In experiments on GaTe (monoclinic, C2/m), the density is 5.44 g/cm³. With HSE06+D3, we obtain for GaTe (R3̄m) a unit-cell parameter a of 4.091 angstrom, a c lattice constant of 25.66 angstrom, a mass density of 5.286 g cm⁻³, a ⟨dNN⟩ of 2.553 angstrom and an average interlayer spacing of 8.555 angstrom.